{"formula": "tetragonal intermetallic TaNb5Ir2", "sg": "No. 115", "xc": "HSE06 hybrid DFT", "remark": "doubtful: it includes the strain energy of another functional's geometry", "formation energy [eV per atom]": -0.59}
{"formula": "monoclinic LaRuGeSi", "sg": "No. 11", "xc": "SCAN", "remark": "doubtful: it includes the strain energy of another functional's geometry", "formation energy [eV per atom]": -0.92}